Simulation summary

formula; symmetry; system; theory; remark; result
benzaldehyde adsorbed on bare α-MoO3(010); -; associative (non-dissociative) adsorption at 0.77 nm⁻²; r2SCAN+rVV10; -; "shortest nonbonded O···Mo distance between adsorbate O and surface Mo 3.28 Å; largest change in carbon-carbon bond length on adsorption -0.010 Å"
amorphous HfO2 surface bearing 6.7 OH groups per nm²; -; reaction aniline → aniline* (which only swaps a proton with the surface), supercell area of 1.19 nm²; r2SCAN+rVV10; "one patch of a glass that a learned potential made; the saddle may be that of another motion"; "Bader partial charge on the reacting Hf atom in the transition-state structure 2.74 e; Bader partial charge on the reacting O atom in the transition-state structure -1.23 e; Bader partial charge on the reacting N atom in the transition-state structure -1.28 e; Bader partial charge on the reacting H atom in the transition-state structure 0.61 e"
SiCl4 adsorbed on Co/Si-terminated CoSi(100); -; -; RPBE//rev-vdW-DF2; the same calculation in rev-vdW-DF2 missed its lab check; "adsorption energy E_ads (negative = bound) 0.26 eV; E_form (ref. HCl(g), SiH4(g), H2(g)) -2.49 eV"
a 2-atom Ir cluster on α-cristobalite SiO2(101) with 4.9 Si-CH3 per nm²; -; lowest form found, unreacted with the surface; r2SCAN+rVV10; "this method missed its lab check; rests on an intact structure that is metastable against reacting with the surface"; "Eb = [n E_adatom/slab − E_cluster/slab − (n − 1) E_slab]/n 2.00 eV; single-atom removal energy, referenced to an isolated adatom on the surface 3.99 eV; formation energy per atom relative to the bulk metal 4.95 eV; binding energy per atom relative to free atoms (positive = bound) 2.63 eV"
WO2F2/W(110); -; -; RPBE//rev-vdW-DF2; the same calculation in rev-vdW-DF2 missed its lab check; "adsorption energy E_ads (negative = bound) -2.24 eV; formation energy referenced to solid W and gas-phase HF, H2O and H2 -3.26 eV"
aqueous conversion of [Pb(C2H4O7P2)(H2O)]²⁻ (seesaw, singlet, ligand bound by 3 phosphoryl O, protonated at alcohol O) to [Pb(C2H4O7P2)(H2O)3]²⁻ (square pyramidal, singlet, ligand bound by 2 phosphoryl O, protonated at alcohol O); -; "balanced by liquid water; ligand, in any protonation state: 1-hydroxyethane-1,1-diphosphonate"; ωB97M-V/SMD//B3LYP-D4 with 12 explicit outer waters and a learned potential's vibrations; "not checked against measurements; unsure by about 10 kJ/mol"; ΔG° at 25 °C 4.0 kJ/mol
gaseous Mn(MeCp)(CO)2; -; name: dicarbonyl(methylcyclopentadienyl)manganese; PBE0-D3(BJ)//ωB97X-D3(BJ); "not checked against measurements; a ground state's spin is unsure"; "vertical ionization energy 6.82 eV; vertical EA 0.93 eV; electron affinity (adiabatic) 1.28 eV"
gas-phase reaction HfEt4 + NH3 → HfEt3(NH2) + C2H6; -; -; transition-state theory on r2SCAN-D4//PBE0-D3(BJ); "not checked against measurements; the barrier from the reactants' complex may be much higher"; "log10(k_obs/s⁻¹) under pseudo-first-order conditions, 100 Pa co-reactant, 200 °C -0.3; log10(k_obs/s⁻¹) under pseudo-first-order conditions, 100 Pa co-reactant, 300 °C 0.1; log10(k_obs/s⁻¹) under pseudo-first-order conditions, 100 Pa co-reactant, 400 °C 0.4"
Al; Fm-3m; Ti-S pair (Ti on Al's site and S off-centre on a vacant Al site), 108-site supercell, 2.42 Å apart, on lattice sites 2.82 Å apart, sharing 4 host neighbours, S beside 5 Al; r2SCAN meta-GGA; -; "excess relaxation volume of the pair over the two separated defects combined -2.7 Å³; greatest distance moved by a host atom 0.05 Å; partial charge on titanium from Bader analysis 0.99 e; minimum Ti-Al distance 2.78 Å; Ti off-site displacement 0.03 Å; partial charge on sulfur from Bader analysis -1.62 e"
diamond cubic Si; Fd-3m; Ge on Si's site next to interstitial C, charge +1, spin 1/2, about Cs symmetry, nucleus: Si with 1 C at 1.77 Å and 2 Si at 2.29 Å, 1.77 Å from the atom with the most spin; r2SCAN on HSE06 geometries; sensitive to the k-mesh; local spin population from Voronoi analysis 0.006 electrons
process GeCl(OH)(g) + e⁻ → Ge(OH)(g) + Cl⁺(g) + 2e⁻; -; -; CCSD(T)//ωB97X-D3(BJ); not checked against measurements; thermochemical threshold Eth(0 K) 17.15 eV
an O vacancy near the interface of SiO2 on Si(001); -; 0.6 Å into the amorphous SiO2 from interface 2, at a site bonded to 2 Si; HSE06 hybrid DFT; "one site in one model; one charge is only metastable; this method missed its lab check"; "energy level above the valence band of silicon for a vertical change of charge state from +2 to +1 0.36 eV; ionic relaxation energy in charge state +1 after a vertical transition from charge state +2 0.59 eV; mass-weighted atomic displacement on charge capture or emission, ΔQ (+2/+1) 3.8 amu^½ Å"
zincblende aluminium phosphide; F-43m; molybdenum substitutional on aluminum, net charge: +1, number of unpaired electrons: 2; r2SCAN meta-GGA; -; Mo self-force constant (same in all directions) 16.0 eV/Å²
vitreous TiO2; -; reaction Ti-O + H2 → Ti-H + H-O of one molecule with one Ti-O bond, for cleavage of one 1.87 Å bond selected for a low transition-state energy, where the attacked Ti has 5 O neighbors and the departing O has 3 Ti neighbors, with angles of 101° and 124° to the bond at that O; rev-vdW-DF2 on r2SCAN+rVV10 geometries; "not checked against measurements; a learned potential made the glass; other bonds change too; the search is unsure in glasses with a metal"; pre-reactive complex energy relative to the separated reactants (free molecule and empty glass) 0.77 eV
gas-phase formation of SiHCl3 and H2 from SiH2Cl2 and HCl by protonolysis; -; -; ωB97X-D3(BJ); -; "activation entropy ΔS‡ at 298 K and 1 bar for the singlet pathway from isolated reactants -131.9 J/(mol K); ZPE contribution to ΔH‡ relative to the separated reactants on the singlet surface 1.7 kJ/mol"
individual Mg atom on the (100) surface of Cu; -; -; r2SCAN+rVV10; this method missed its lab check on barriers; lowest hopping diffusion barrier 0.281 eV
a-InGaZnO4 model prepared by cooling at 270 K/ps; -; "Ga atom (bonded to 4 O; 3.19 Å from the defect) at an O vacancy (charge 0; the missing O was bonded to 2 In and 1 Zn; nearest metals Zn at 1.7 Å, In at 1.8 Å, In at 2.3 Å, Ga at 3.2 Å and Ga at 3.2 Å)"; r2SCAN meta-GGA; "not checked against measurements; a learned potential made the glass; with the core hole its sign may differ"; "initial-state contribution to the Ga 1s binding energy shift from the average over Ga atoms in the defect-free film -0.07 eV; initial-state Ga 1s core-level binding energy shift relative to the same atom in the defect-free structure -0.07 eV"
C2H4_ad → CH2CH_ad + H_ad on IrSi (011) (Si-terminated, axes b < a < c); -; -; harmonic transition-state theory on rev-vdW-DF2; this method missed its lab check on barriers; "decadic logarithm of the forward rate coefficient in s⁻¹ at 200 °C 6.5; decadic logarithm of the forward rate coefficient in s⁻¹ at 300 °C 7.6; decadic logarithm of the forward rate coefficient in s⁻¹ at 400 °C 8.4; log₁₀(k_−1/s⁻¹), reverse step, per site with θ = 1 for each reacting adsorbate, T = 300 °C 8.2; reactive sticking coefficient at 300 °C (log10) -0.2"
decomposition AlH2F* → AlH2* + F* over Al-terminated γ-TiAl(110); -; -; harmonic transition-state theory on RPBE//rev-vdW-DF2; a bond is so stretched that an adsorbate may be little more than its pieces; "decadic logarithm of the forward rate coefficient in s⁻¹ at 200 °C 7.5; decadic logarithm of the forward rate coefficient in s⁻¹ at 300 °C 8.5; decadic logarithm of the forward rate coefficient in s⁻¹ at 400 °C 9.2"
monoclinic zirconium dioxide; -; interstitial copper diffusion, path: the lowest for long-range travel within one plane, charge +1; r2SCAN meta-GGA; not checked against measurements; "E_mig 1.73 eV; pressure derivative of the migration barrier, dE_m/dP 6.9 Å³; strain derivative of the migration barrier for biaxial strain in the (001) plane (tensile positive) -97 meV/%; slope of the hopping barrier versus tensile strain for uniaxial loading along [100] -32 meV/%"
amorphous 1:1:2 indium-gallium-zinc oxide; -; "Zn atom (bonded to 5 O; 3.27 Å from the defect) at an O vacancy holding one H (charge -1; as H on metal; the missing O was bonded to 2 Ga and 1 Zn; nearest metals In at 1.8 Å, Zn at 2.1 Å, Ga at 2.7 Å, In at 3.0 Å and Ga at 3.1 Å)"; r2SCAN meta-GGA; "not checked against measurements; a learned potential made the glass; it may ionize in a larger cell; metals trap two of the electrons, and in HSE06 such forms are almost never as stable as charge +1; without the cell's charged background, about 0.2 eV higher per unit of positive charge; with the core hole its sign may differ"; "initial-state contribution to the Zn 1s binding energy shift from the average over Zn atoms in the defect-free film -0.12 eV; initial-state Zn 1s core-level binding energy shift relative to the same atom in the defect-free structure 0.11 eV"
amorphous 2:1:1 indium-gallium-zinc oxide; -; "O atom (bonded to 2 In, 1 Ga and 1 Zn; to 1 In, 1 Ga and 1 Zn without the defect; 2.54 Å from the defect) at an O vacancy holding one H (charge -1; as H on metal; the missing O was bonded to 1 In, 1 Ga and 1 Zn; nearest metals In at 2.2 Å, In at 2.6 Å, Ga at 3.3 Å, Zn at 3.6 Å and Ga at 3.8 Å)"; r2SCAN meta-GGA; "not checked against measurements; a learned potential made the glass; it may ionize in a larger cell; metals trap two of the electrons, and in HSE06 such forms are almost never as stable as charge +1; includes a lasting rearrangement of the glass; without the cell's charged background, about 0.2 eV higher per unit of positive charge; with the core hole its sign may differ"; "initial-state contribution to the O 1s binding energy shift from the average over O atoms in the defect-free film -0.59 eV; initial-state O 1s core-level binding energy shift relative to the same atom in the defect-free structure -0.11 eV"
gaseous MoMeF; -; name: fluoro(methyl)molybdenum; ωB97M-V//ωB97X-D3(BJ); -; positive-ion energy change on relaxing from the neutral's geometry -0.11 eV
C11b WSi2(110) / 4 atomic planes of hcp Ru(0001) / C11b WSi2(110) junction; -; bottom → top, 1:3:1 surface cells, ε_max = 2.5%, close-packed rows ∥; r2SCAN meta-GGA; "this method missed its lab check; an idealized interface; a lower structure may exist"; work of adhesion Wad between the Ru layer and the top WSi2 layer 4.83 J m⁻²
elementary step Si2H6_ad → 2 SiH3_ad on Ru(0001) with an O precoverage of 5.9 × 10¹⁴ atoms/cm²; -; A = 1.02 nm²; RPBE//rev-vdW-DF2; "not checked against measurements; an adsorbate has partly split; it may split as it lands"; ΔE_rxn (species adsorbed separately) -0.15 eV
Al(NMe2)3 adsorbed on hydroxylated α-Al2O3(0001), with 15.3 bridging OH per nm²; -; associative (non-dissociative) adsorption at 0.73 nm⁻²; ωB97M-V//r2SCAN+rVV10; "not checked against measurements; counts from the monomer, though the vapour can be largely dimers"; adsorption energy (negative if bound) -1.87 eV
amorphous In-Ga-Zn oxide (In:Ga:Zn = 5:1:3); -; "O atom (bonded to 4 In; 2.78 Å from the defect) at interstitial H (charge -1; as a hydroxyl; nearest metals Ga at 2.4 Å, In at 2.4 Å, In at 2.7 Å, Ga at 2.9 Å and In at 2.9 Å)"; r2SCAN meta-GGA; "not checked against measurements; a learned potential made the glass; the structure isn't a minimum in HSE06; metals trap two of the electrons, and in HSE06 such forms are almost never as stable as charge +1; includes a lasting rearrangement of the glass; without the cell's charged background, about 0.2 eV higher per unit of positive charge; with the core hole its sign may differ"; "initial-state contribution to the O 1s binding energy shift from the average over O atoms in the defect-free film 0.17 eV; initial-state O 1s core-level binding energy shift relative to the same atom in the defect-free structure -0.09 eV"
Pt(CH2CHCH2)2 + N2H4 → Pt(CH2CHCH2)(NH2NH) + CH3CHCH2 protolysis transition state in the gas phase; -; reaction path with 2S+1 = 1; ωB97X-D3(BJ); -; "breaking Pt–C bond length 2.23 Å; Mayer bond order (MBO) of the Pt–C bond being broken 0.77; breaking H–N bond length 1.40 Å; Mayer bond order (MBO) of the H–N bond being broken 0.35; length of the developing platinum–nitrogen bond 2.04 Å; Mayer's bond order for the nascent platinum-nitrogen bond 0.71"
elementary step *CNH2 → *CNH + *H on the Si/Ti-terminated (131) facet of TiSi2 (C54 structure, a < b < c); -; -; harmonic transition-state theory on optB88-vdW//rev-vdW-DF2; the same calculation in rev-vdW-DF2 missed its lab check on barriers; "decadic logarithm of the forward rate coefficient in s⁻¹ at 200 °C 1.3; decadic logarithm of the forward rate coefficient in s⁻¹ at 300 °C 3.4; decadic logarithm of the forward rate coefficient in s⁻¹ at 400 °C 4.9; log₁₀(k_−1/s⁻¹), reverse step, per site with θ = 1 for each reacting adsorbate, T = 300 °C 3.2"
bare Ge(100), with buckled dimers (p(2×2)); -; "Al atom (in CH3AlCl; bonded to C and Cl, and to 2 Ge of the surface) of reacted AlMe2Cl (split into CH3AlCl (on Ge) and CH3 (on Ge)), coverage 0.78 per nm²"; PBEsol ΔSCF on r2SCAN+rVV10 geometries; "not checked against measurements; other products may be lower"; Al 2p3/2 BE shift from the vapor-phase Me2AlCl value for Al with bonds to 2 C and Cl -2.68 eV
amorphous form of HfF4; -; ligand transfer F* + SiCl4 → Cl* + SiFCl3, which hands Cl to a top Hf atom (originally bonded to 6 F), cell area 1.39 nm²; transition-state theory on rev-vdW-DF2//r2SCAN+rVV10; "r2SCAN+rVV10 missed its lab check on barriers; one site of one small amorphous model"; "log10 of the gas-surface reaction rate per open site in s⁻¹ at 1 Torr and 150 °C, gas phase as the initial state -4.4; log10 of the gas-surface reaction rate per open site in s⁻¹ at 1 Torr and 250 °C, gas phase as the initial state -3.5; log10 of the gas-surface reaction rate per open site in s⁻¹ at 1 Torr and 350 °C, gas phase as the initial state -2.9; log10 k_ads→TS (s⁻¹) at 150 °C, adsorbed state as reactant 2.6; log10 k_ads→TS (s⁻¹) at 250 °C, adsorbed state as reactant 4.2; log10 k_ads→TS (s⁻¹) at 350 °C, adsorbed state as reactant 5.2"
EtOH adsorbed on a free monolayer of h-BN; -; coverage 0.74 per nm², intact; HSE06-D3//r2SCAN+rVV10; not checked against measurements; adsorption energy (negative if bound) -0.27 eV